Calculated properties

According to PBE+D3(BJ), a freestanding sheet of Pt₃Te₂ [No. 139] (3 layers) (remark: doubtful) has an electronic density of states near the Fermi level (within about 0.2 eV) of 0.429 states/eV per atom.
At the r²SCAN level, the (110) facet of AuCuAl₄ [No. 67] (11.0 Å film) shows a WF of 4.49 eV.
According to GGA-PBEsol, the (11-20) surface of HfZrNbN3 [P3m1] (7.9 Å film) has a WF of 3.41 eV.
At the PBE+D3(BJ) level, ScBiSb₂Te₆ [No. 6] shows an atomic volume of 31.4 Å^3/atom.
At the PBE+D3(BJ) level, a sheet of SnGeS4 [P2/m] (1 layer) shows an ionization potential of 6.48 eV.
According to PET-OMat-S (machine-learned potential), PtNiGeSi [No. 31] has an atomic volume of 14.6 Å^3/atom.
According to PBE+D3(BJ), Bi2InSbTe6 [Cm] has an atomic volume of 32.2 Å^3/atom.
At the GGA-PBEsol level, the point defect Vac(Ag)× in silver pertechnetate [No. 88] (24-atom cell, from the pure elements) (remark: doubtful: it includes the strain energy of another functional's geometry) shows an energy of formation of 1.22 eV.